DFT results

Q: What does r²SCAN give for HfY3N4 (C2/m)?
A: The magnetic moment per atom is 0.00 Bohr magnetons per atom.

Task: estimate the r²SCAN result for Sn2Mg4Ca (P4_2/mnm).
Answer: magnetic moment per atom 0.00 Bohr magnetons per atom

Q: What does r2SCAN+U give for V4CaO6 (C2/c)?
A: The magnetic moment per atom is 0.00 Bohr magnetons per atom.

Task: estimate the r2SCAN+rVV10 result for vacancy-ordered double perovskite rubidium hafnium chloride (Fm-3m).
Answer: magnetic moment per atom 0.00 Bohr magnetons per atom